Simulation summary

According to PET-MAD-S 1.6+D3(BJ) (machine-learned potential), RbAu<sub>2</sub>As in Cmcm (remark: without LO-TO splitting) has a highest phonon wavenumber at q = 0 (without LO–TO splitting) of 276 cm-1.
At the SevenNet-l3i5+D3(BJ) (machine-learned potential) level, ScAgSe<sub>2</sub> in C2/m (remark: without LO-TO splitting) shows a highest phonon wavenumber at q = 0 (without LO–TO splitting) of 262 cm-1.
According to SevenNet-0 (machine-learned potential), Sc<sub>4</sub>Se in Cmce (remark: without LO-TO splitting) has a highest phonon wavenumber at q = 0 (without LO–TO splitting) of 254 cm-1.
At the SevenNet-l3i5 (machine-learned potential) level, K<sub>3</sub>MgZn<sub>2</sub>P<sub>3</sub>O<sub>12</sub> in C2 (remark: without LO-TO splitting) shows a highest phonon wavenumber at q = 0 (without LO–TO splitting) of 1092 cm-1.
At the PET-OMat-S+D3(BJ) (machine-learned potential) level, Mo<sub>2</sub>SSe<sub>3</sub> in P3m1 ((0001) biaxial strain, ε<sub>∥</sub> = +3%, ε<sub>⊥</sub> = 0) (remark: without LO-TO splitting) shows a highest phonon wavenumber at q = 0 (without LO–TO splitting) of 420 cm-1.
At the PET-OMAD-S+D3(BJ) (machine-learned potential) level, Sb<sub>4</sub>TeSe<sub>3</sub>I<sub>4</sub> in P3m1 (remark: without LO-TO splitting) shows a highest phonon wavenumber at q = 0 (without LO–TO splitting) of 201 cm-1.
At the DFT (PBEsol) level, elpasolite Cs<sub>2</sub>NaYBr<sub>6</sub> (ε<sub>biax</sub> = +0.8% in the (001) plane) (remark: without LO-TO splitting) shows a highest phonon wavenumber at q = 0 (without LO–TO splitting) of 203 cm-1.
At the DFT (PBEsol) level, ZrSi<sub>3</sub>O<sub>8</sub> in Cmmm (remark: without LO-TO splitting) shows a highest phonon wavenumber at q = 0 (without LO–TO splitting) of 902 cm-1.
At the DFT (PBEsol) level, ScNi<sub>3</sub>Ga<sub>2</sub> in P6<sub>3</sub>/mmc (remark: without LO-TO splitting) shows a highest phonon wavenumber at q = 0 (without LO–TO splitting) of 258 cm-1.
At the MACE-MPA-0 (machine-learned potential) level, Y3La3Ta2O14 in C2 (remark: without LO-TO splitting) shows a highest phonon wavenumber at q = 0 (without LO–TO splitting) of 816 cm-1.
According to SevenNet-0 (machine-learned potential), Mn<sub>7</sub>Os in I4/mmm (remark: without LO-TO splitting) has a highest phonon wavenumber at q = 0 (without LO–TO splitting) of 263 cm-1.
At the PET-OMat-S (machine-learned potential) level, Ca<sub>2</sub>ZnGe in Fm-3m (remark: without LO-TO splitting) shows a highest phonon wavenumber at q = 0 (without LO–TO splitting) of 180 cm-1.